Computed values

Crystal  Space group  System  Functional  Result
Ti3CN(10-1) surface  C2/m, no. 12  -  r2SCAN  surface energy 2.02 J/m2
Y3Au3Bi4  I-43d, no. 220  temperature: 300, bands: hse06, carriers: holes, doping: 19  r²SCAN's bands fitted to HSE06's (with spin-orbit coupling)  band gap of the bands used, in HSE06 with spin-orbit coupling 0.52 eV